| Compound | Space group | Case | Functional | Remark | Calculated band gap [eV] |
|---|---|---|---|---|---|
| Hf<sub>2</sub>InPt<sub>2</sub>Sb (110) surface | I-42d, no. 122 | thickness t = 4.5 Å | GGA-PBEsol | doubtful: the gap is so narrow that the bands may be crossed or inverted | 0.02 |